Simulation summary

Compound	Space group	Theory	Remark	Energy relative to the composition-weighted average of InSb2Te4 and InSb2Se4 in their R-3m forms [meV atom⁻¹]
InSb2Te2Se2	P2/m	LDA	doubtful: it includes the strain energy of another functional's geometry	15.70
InSb2Te3Se	Pm	MS1	doubtful: it includes the strain energy of another functional's geometry	6.724
In2Sb4TeSe7	Pm	MS1	doubtful: it includes the strain energy of another functional's geometry	-3.597